First-principles data

Q: What does HSE12s give for BaCu3Si in R3m?
A: The lowest optical phonon at the zone centre (negative if imaginary) is 35.02 cm⁻¹.

Task: estimate the HSE06 result for YAu5As in P4/mmm (remark: doubtful: it includes the strain energy of another functional's geometry).
Answer: formation energy -0.25 eV/atom